Simulation summary

With vdW-DF-cx, we obtain for monoclinic NbZnI4 in C2/m, no. 12 an electronic DOS in a window of about ±0.2 eV centered on the Fermi energy of 0.733 states/eV per atom.
With BEEF-vdW, we obtain for tetragonal Pt3Cu5 in I-4m2, no. 119 an electronic DOS in a window of about ±0.2 eV centered on the Fermi energy of 0.511 states/eV per atom.
Calculations on orthorhombic PrFeSiGe in Amm2, no. 38 with DFT (PBEsol) yield an electronic DOS in a window of about ±0.2 eV centered on the Fermi energy of 1.815 states/eV per atom, a spin polarization near the Fermi level of 73.08 % and a largest local spin magnetic moment μ_spin of 1.983 μB.
With r2SCAN meta-GGA, we obtain for orthorhombic In4NAs3 in Pmm2, no. 25 (+1.5% biaxial strain in the (001) plane) an electronic DOS in a window of about ±0.2 eV centered on the Fermi energy of 0.026 states/eV per atom, an E_strained − E_unstrained of 2.679 meV per atom and a mean in-plane stress (negative in compression) of 1.212 GPa.
With MVS, we obtain for Mg2Sc2Ti in I4/mmm (+2.25% shear strain between [001] and [110]) an electronic DOS in a window of about ±0.2 eV centered on the Fermi energy of 0.600 states/eV per atom.
Calculations on Ba2Mo2NO5 in P4/mmm with DFT (PBEsol) yield an electronic DOS in a window of about ±0.2 eV centered on the Fermi energy of 0.247 states/eV per atom.
Calculations on PbCrF6 in Fm-3m with DFT-LDA yield an electronic DOS in a window of about ±0.2 eV centered on the Fermi energy of 1.005 states/eV per atom, a spin polarization near the Fermi level of 100 % and a largest local spin magnetic moment μ_spin of 1.849 μB.
Calculations on C54-TiSi2 (+1.5% shear strain between [100] and [001]) with SCAN yield an electronic DOS in a window of about ±0.2 eV centered on the Fermi energy of 0.349 states/eV per atom.
Calculations on tetragonal La5CoSn in P4/mmm, no. 123 (-3.6% biaxial strain in the (001) plane, other dimensions held) with DFT (PBEsol) yield an electronic DOS in a window of about ±0.2 eV centered on the Fermi energy of 1.147 states/eV per atom, an E_strained − E_unstrained of 29.68 meV per atom and a mean in-plane stress (negative in compression) of -5.025 GPa.
With HSE06 hybrid DFT, we obtain for tetragonal V5Cu in P4/mmm, no. 123 (on the lattice of Nb5Cu) an electronic DOS in a window of about ±0.2 eV centered on the Fermi energy of 1.005 states/eV per atom.
With SOGGA, we obtain for VCr2Mn3 in P4/mmm (+1.12% shear strain between [001] and [110]) an electronic DOS in a window of about ±0.2 eV centered on the Fermi energy of 1.351 states/eV per atom.
With DFT (PBEsol), we obtain for trigonal Tl2LiMnH6 in P-3m1, no. 164 (at 6 GPa) an electronic DOS in a window of about ±0.2 eV centered on the Fermi energy of 0.292 states/eV per atom, a spin polarization near the Fermi level of -87.53 %, a largest local spin magnetic moment μ_spin of 1.860 μB, a MAE (positive for easy axis) of -0.040 meV per atom, a uniaxial magnetocrystalline anisotropy constant Ku (positive for easy axis) of -0.668 MJ/m³ and an atomic orbital magnetic moment (most magnetic element) of 0.000 μB.
Calculations on trigonal Ti2CoPd2Si4 in P-3m1, no. 164 (+1.6% uniaxial strain along [11-20], other dimensions held) with r2SCAN+rVV10 yield an electronic DOS in a window of about ±0.2 eV centered on the Fermi energy of 0.592 states/eV per atom, an E_strained − E_unstrained of 2.951 meV per atom and a σ_uniaxial (tensile > 0) of 3.704 GPa.
With AM05, we obtain for cubic Rh2MnGa in Fm-3m, no. 225 an electronic DOS in a window of about ±0.2 eV centered on the Fermi energy of 0.659 states/eV per atom, a mean Fermi speed of 2.171 10⁵ m/s, a spin polarization near the Fermi level of 86.42 % and a largest local spin magnetic moment μ_spin of 3.365 μB.
With MS2, we obtain for tetragonal VNi2Ga in P4/mmm, no. 123 an electronic DOS in a window of about ±0.2 eV centered on the Fermi energy of 0.899 states/eV per atom and a mean Fermi speed of 3.100 10⁵ m/s.
Calculations on rhombohedral Ir4B in R-3m, no. 166 (on the lattice of Pt4B) with DFT-LDA yield an electronic DOS in a window of about ±0.2 eV centered on the Fermi energy of 1.018 states/eV per atom.